First-principles data

| formula | space group | case | theory | remark | result |
|---|---|---|---|---|---|
| Ru4Co | - | (0001) film, about 11 Å thick ({111} on the underlying cubic axes) | DFT (PBEsol) | - | work function 5.01 eV |
| MgPbP2 | I-42d | - | hybrid DFT (HSE06) | - | G_VRH 26.43 GPa; E_VRH 68.54 GPa; C11 77.50 GPa; C12 44.72 GPa; C13 45.37 GPa; C33 79.86 GPa |
| Sc4HfN4 | R-3m, #166 | (10-11) face, 8.2 Å thick layer | HSE03 | - | work function 3.48 eV |
| MgZn6O7 | R3m, #160 | neutral Zn monovacancy (site 1 of 6), relative to the pure elements, supercell of 42 atoms | PBEsol+D3 | doubtful: it includes the strain energy of another functional's geometry | E_f 6.30 eV |
| Ta6PtSn | Pm-3, #200 | neutral Pt monovacancy, cell size N_atoms = 32 | LAK | - | density of states within about 0.4 eV of the Fermi energy 0.968 states/eV per atom |
| Sc3CoIn | P63/mmc, #194 | (10-10) face, 5.9 Å thick layer | PET-OMat-S (machine-learned potential) | - | γ_surf 0.83 J/m2 |
| Ca3Sn | P63/mmc, #194 | - | r2SCAN+D3(BJ) | - | V/N 30.4 Å3/atom |
| CaMgGe | P4/nmm | (001) surface, 14.6 Å film | r2SCAN+rVV10 | doubtful: it includes the strain energy of another functional's geometry | γ_surf 0.67 J/m2 |
| WMo2VTe8 | P3m1, #156 | - | r2SCAN+rVV10 | - | a-axis length 3.556 Å; cell length c 28.27 Å |
| Hf3Pd2In3 | P-62m | - | SevenNet-0 (machine-learned potential) | - | bulk modulus 123 GPa |
| BaSrLa2F10 | I4/mmm, #139 | - | HSE06+BSE | doubtful | lowest direct exciton binding energy 1.519 eV; lowest bright exciton energy 6.556 eV; real part of the complex refractive index at 589 nm with excitonic effects 1.609 |
| CsCrTe2 | R-3m, #166 | (11-20) face, 8.3 Å thick layer | MS0 | - | conduction band minimum below the vacuum level 3.05 eV |